| Formula | Symmetry | System | Theory | Surface formation energy [J/m^2] |
|---|---|---|---|---|
| (110)-oriented AlSb surface | F-43m | thickness t = 8.8 Å | r2SCAN+D3(BJ) | 0.77 |